Simulation summary

| Formula | Symmetry | System | Theory | Remark | Mean atomic volume [Å³/atom] |
|---|---|---|---|---|---|
| strontium beryllium phosphide (SrBe2P2) | P-3m1 | - | DFT (PBEsol) | - | 16.9 |
| Li2Zn2AsP | Cm | +2.4% axial strain in the [100] direction | DFT (PBEsol) | - | 15.7 |
| CoNi8 | I4/mmm | - | DFT (PBEsol) | - | 10.4 |
| Zr6CuIn intermetallic | Pm-3 | - | vdW-DF-cx | - | 20.7 |
| rhombohedral perovskite CsGeCl3 | - | - | SOGGA | - | 29.0 |
| Sr4Ir2Pt2C3N | Fmmm | - | PET-OMat-S (machine-learned potential) | - | 19.8 |
| Cd2SnSiAs4 | I-42m | +2.4% axial strain in the [100] direction | DFT (r2SCAN) | - | 26.3 |
| PtPd intermetallic | I41/amd | - | DFT (LDA) | - | 14.5 |
| W2NiAl3 intermetallic | R-3m | -4.5% axial strain in the [0001] direction | EAM (force field) | doubtful: it relaxed to a cell whose proportions differ from the given one's by over 8% | 15.1 |
| SbTe | I4/mmm | - | PET-OMat-S (machine-learned potential) | - | 32.9 |
| CoNi3Cu2Sn2 intermetallic | Fmmm | 6 GPa | DFT (r2SCAN) | - | 12.5 |
| YScAg4 intermetallic | C2/m | - | PET-OMat-S (machine-learned potential) | - | 20.4 |
| Cs2HgClBr3 | Immm | +1% biaxial strain in the (100) plane | DFT (LDA) | - | 35.9 |
| Ce2TeH4 | R-3m | - | DFT (r2SCAN) | - | 15.8 |
| Ti3IrGa5 | P-62m | - | hybrid DFT (HSE06) | - | 15.7 |
| scandium arsenide (Sc2As) | P4/nmm | - | BEEF-vdW | - | 20.0 |